| Formula | Symmetry | System | Functional | Remark | Result |
|---|---|---|---|---|---|
| CuGaS2 | Pmn2_1 | - | PBE | - | ΔH_f -0.52 eV per atom |
| cubic CdSe | F-43m | iodine replacing selenium (I(Se)), 1 in 16 | PBEsol | doubtful | substitution energy E_sub 0.65 eV |
| Ge3Pb | Cmcm | - | PBE | - | volume per atom 28.4 A^3/atom |
| 3C-CSi | F-43m | (110) surface, 7.7 Å film, hydrogen-capped | PBE | doubtful: it includes the strain energy of another functional's geometry | surface energy γ relative to the bulk crystal and gas-phase H2 -0.073 J/m2 |
| AlGaO3 | R32 | - | r2SCAN | - | G_VRH 129.2 GPa; Hill Young's modulus E_H 329.9 GPa; elastic constant C11 451.7 GPa; elastic constant C12 179.4 GPa; elastic constant C13 131.1 GPa; elastic constant C33 433.6 GPa |
| PtS2Se2Sn | C2/m | 2D sheet, 1 layer | HSE06@PBE | - | calculated min. direct gap 1.775 eV |
| tetragonal BaO3Ti | - | neutral titanium-site vacancy (V(Ti)), 40-atom cell | r2SCAN+D3(BJ)-ATM | - | total spin magnetic moment of the cell 4 Bohr magnetons; largest local spin magnetic moment μ_spin 0.610 Bohr magnetons |
| Ir4Pd | C2/m | - | PET-OMat-S (machine-learned potential) | - | bulk modulus B 285 GPa |
| Co2Pd4Si3 | Amm2 | - | PBE | - | D(E) averaged from about 0.2 eV below to about 0.2 eV above E_F 0.583 states/eV per atom; spin polarisation of the electronic states near the Fermi level -22.67 %; largest local spin magnetic moment μ_spin 0.410 Bohr magnetons |
| Ga2InO6Sc | R3 | - | SevenNet-l3i5 (machine-learned potential) | - | G_VRH 65.99 GPa; Hill Young's modulus E_H 174.1 GPa; elastic constant C11 291.0 GPa; elastic constant C12 148.1 GPa; elastic constant C13 94.84 GPa; elastic constant C33 218.2 GPa |
| GeHfO8SiSn | I-4m2 | neutral oxygen-site vacancy (V(O)) (3-fold site), 24-atom cell, from the pure elements | PBE | doubtful: it includes the strain energy of another functional's geometry | formation enthalpy 2.86 eV |
| fcc Sc | - | (111) surface, 5.4 Å film | PBE | - | E_surf 1.13 J/m2 |